Simulation summary

According to HSE06, ordered Sc0.5In0.5N (Cm) has a ρ of 5.260 g cm⁻³, a mean nearest-neighbour distance of 2.111 Å, a unit cell dimension a of 12.48 Å, a lattice parameter b of 3.544 Å, a unit-cell parameter c of 6.106 Å and a lattice parameter β (conventional cell) of 118.6 °.
At the r²SCAN level, MgNi2In (P4/mmm) shows a ρ of 7.410 g cm⁻³, a mean nearest-neighbour distance of 2.655 Å, a unit cell dimension a of 4.252 Å, a unit-cell parameter c of 3.180 Å and a shortest Ni–X distance (X any atom) of 2.655 Å.
At the PBEsol level, Hf2BSe (R3m) shows a ρ of 11.25 g cm⁻³, a mean nearest-neighbour distance of 2.456 Å, a unit cell dimension a of 3.483 Å, a unit-cell parameter c of 18.82 Å and a mean distance between the boron site and the 6 closest atoms of 2.364 Å.
According to PBEsol, CsKLi4LaAcAs4 (Cm) has a ρ of 4.583 g cm⁻³, a mean nearest-neighbour distance of 2.825 Å, a unit cell dimension a of 19.62 Å, a lattice parameter b of 4.478 Å, a unit-cell parameter c of 7.769 Å and a lattice parameter β (conventional cell) of 113.3 °.
According to PBEsol, Ta4Hf3NbC4 (P1) has a ρ of 13.47 g cm⁻³, a mean nearest-neighbour distance of 2.181 Å, a unit cell dimension a of 5.958 Å, a lattice parameter b of 5.967 Å, a unit-cell parameter c of 6.259 Å and a mean interatomic distance between niobium and its 3 nearest neighbouring atoms of 2.206 Å.
At the HSE06 level, SrCaNBr (R-3m) shows a ρ of 4.103 g cm⁻³, a mean nearest-neighbour distance of 2.691 Å, a unit cell dimension a of 3.811 Å, a unit-cell parameter c of 42.79 Å and a mean distance between the bromine site and the 6 closest atoms of 3.180 Å.
At the r²SCAN level, Sc3Se2S (Cmcm) shows a ρ of 4.550 g cm⁻³, a mean nearest-neighbour distance of 2.666 Å, a unit cell dimension a of 11.27 Å, a lattice parameter b of 6.474 Å, a unit-cell parameter c of 6.502 Å and a mean interatomic distance between sulfur and its 6 nearest neighbouring atoms of 2.644 Å.
At the r2SCAN+D3(BJ) level, Pt3S4TeSe (Cm) shows a ρ of 8.220 g cm⁻³, a mean nearest-neighbour distance of 2.437 Å, a unit cell dimension a of 6.316 Å, a lattice parameter b of 10.95 Å, a unit-cell parameter c of 5.376 Å and a lattice parameter β (conventional cell) of 91.41 °.
At the r²SCAN level, BeHgZn2S4 (I-42m) shows a ρ of 5.015 g cm⁻³, a mean nearest-neighbour distance of 2.228 Å, a unit cell dimension a of 5.438 Å, a unit-cell parameter c of 10.49 Å and a mean distance between the beryllium site and the 4 closest atoms of 2.119 Å.
According to r²SCAN, RbGaH4 (F-43m) has a ρ of 2.458 g cm⁻³, a mean nearest-neighbour distance of 1.841 Å, a unit cell dimension a of 7.549 Å and a mean distance between the rubidium site and the 12 closest atoms of 3.139 Å.
At the PBEsol level, SnVGe2 (Pmc2_1) shows a ρ of 6.585 g cm⁻³, a mean nearest-neighbour distance of 2.534 Å, a unit cell dimension a of 2.810 Å, a lattice parameter b of 8.751 Å, a unit-cell parameter c of 6.459 Å and a mean distance between the vanadium site and the 4 closest atoms of 2.493 Å.
According to PBEsol, Cs2PuBr5Cl (Cm) has a ρ of 4.914 g cm⁻³, a mean nearest-neighbour distance of 2.922 Å, a unit cell dimension a of 13.19 Å, a lattice parameter b of 7.671 Å, a unit-cell parameter c of 6.312 Å and a lattice parameter β (conventional cell) of 90.02 °.
At the r²SCAN level, Sc3Co2PdAg3Zn3 (Imm2) shows a ρ of 7.596 g cm⁻³, a mean nearest-neighbour distance of 2.716 Å, a unit cell dimension a of 4.478 Å, a lattice parameter b of 13.43 Å, a unit-cell parameter c of 6.388 Å and a mean interatomic distance between palladium and its 8 nearest neighbouring atoms of 2.786 Å.
At the r²SCAN level, rutile TaO2 shows a ρ of 10.06 g cm⁻³, a mean nearest-neighbour distance of 2.002 Å, a unit cell dimension a of 4.959 Å, a unit-cell parameter c of 2.858 Å and a mean distance between the tantalum site and the 6 closest atoms of 2.051 Å. In the lab, it shows a density of 9950 kg/m³ and a = 4.709, c = 3.065 Å (tetragonal).
At the r²SCAN level, Hf4C3O (Cmmm) shows a ρ of 12.92 g cm⁻³, a mean nearest-neighbour distance of 2.281 Å, a unit cell dimension a of 6.555 Å, a lattice parameter b of 9.218 Å, a unit-cell parameter c of 3.259 Å and a mean distance between the hafnium site and the 6 closest atoms of 2.310 Å.
According to r2SCAN+rVV10, W2Nb2S4Te3Se (Pm) has a ρ of 7.203 g cm⁻³, a mean nearest-neighbour distance of 2.531 Å, a unit cell dimension a of 5.901 Å, a lattice parameter b of 3.408 Å, a unit-cell parameter c of 13.26 Å and a lattice parameter β (conventional cell) of 98.57 °.